DFT results

| Compound | Symmetry | System | Method | Remark | top zone-centre optical mode [cm^-1] |
|---|---|---|---|---|---|
| CoLaSr | No. 63 | - | PBEsol | without LO-TO splitting | 183 |
| NbWC2 | No. 25 | - | r²SCAN | without LO-TO splitting | 643 |
| KGeP | P3m1 | - | PBEsol | without LO-TO splitting | 349 |
| double perovskite Sr2AlTaO6 | Fm-3m | -1.2% uniaxial strain along [001] | PET-OMat-S (machine-learned potential) | without LO-TO splitting | 841 |
| TiO | No. 189 | under biaxial strain of +4.5% in the (0001) plane, other dimensions fixed | HSE06 | without LO-TO splitting | 506 |
| NbCa5O6 | No. 12 | - | r²SCAN | without LO-TO splitting | 438 |
| Zn2Ba2OSe2F2 | No. 139 | - | HSE06 | without LO-TO splitting | 339 |
| Si5CGe4 | No. 119 | - | PBEsol | without LO-TO splitting | 516 |
| NbOClBr2 | No. 5 | -2.4% uniaxial deformation along [100] | r2SCAN+D3(BJ) | without LO-TO splitting | 656 |
| RbIF2 | P63/mmc | - | PET-MAD-S 1.6 (machine-learned potential) | without LO-TO splitting | 482 |
| AlNaO2 | No. 122 | - | HISS | without LO-TO splitting | 831 |
| AlTiHf2 | No. 123 | - | PBEsol | without LO-TO splitting | 286 |